Simulation summary

* (11-20)-oriented AgCu2Pt surface (space group R-3m, rhombohedral), slab thickness = 6.8 Å: r²SCAN (remark: doubtful) N(E) within ~0.2 eV of E_F 0.404 states/eV per atom
* GeLaZr (space group I4/mmm, tetragonal): HSE N(E) within ~0.4 eV of E_F 1.046 states/eV per atom
* Ir2InGa (space group P4/mmm), (110) surface, 6.3 Å film: r2SCAN+SOC N(E) within ~0.2 eV of E_F 0.740 states/eV per atom
* Ga5PAs2Sb2 (space group P1), neutral P-on-Ga antisite (site 2 of 5), 30-atom cell, from the pure elements: GGA-PBEsol ΔE_f 1.95 eV
* iron diantimonide (FeSb2) (space group Pnnm, orthorhombic), (010) surface, slab thickness = 12.9 Å: GGA-PBEsol (remark: doubtful) surface energy 1.23 J m-2
* Br3RbTl (space group R-3, rhombohedral), neutral Tl vacancy defect (site 1 of 2), supercell size: 40 atoms: r²SCAN mean radial displacement of the defect's first coordination shell (positive outward) 0.221 angstrom, maximum host-atom displacement 0.828 angstrom
* (101)-oriented beta-MoNi4 surface, slab thickness = 11.9 Å: rev-vdW-DF2 E_vac − E_F 5.01 eV
* NiPt2Ta (space group Pmmn, orthorhombic): r²SCAN volume 14.5 Å³/atom
* CuAg3Si2Se6 (space group P1): r²SCAN density ρ 5.426 g/cc, nearest-neighbor distance averaged over all atoms 2.369 angstrom, lattice parameter a 6.988 angstrom, cell parameter along the b axis 7.086 angstrom, length of lattice vector c 7.136 angstrom, avg. distance from Cu to its 4 NNs 2.418 angstrom
* AlGa2N4Sc (space group Pm, monoclinic), Hf atom occupying a Sc lattice site, 1-in-4 replacement: vdW-DF-C09 (remark: doubtful: the moment doesn't fit the electron count, so bands are partly filled on this k-mesh) total spin magnetic moment of the cell 0.579 μ_B, largest atomic spin magnetic moment 0.101 μ_B
* InGa3Te2Se2 (space group R3m), Zn substituting for Ga (next to 1 Ga and 3 Se), 1 in 12: r2SCAN+D3(BJ) lattice parameter a 3.991 angstrom, length of lattice vector c 49.10 angstrom, average of the 4 shortest interatomic distances from the doping site 2.486 angstrom, relative change in volume per atom -1.190 %
* CdI2O2Pb2 (space group C2/m, monoclinic): DFT-LDA (remark: doubtful: it includes the strain energy of another functional's geometry) E_f -1.21 eV/atom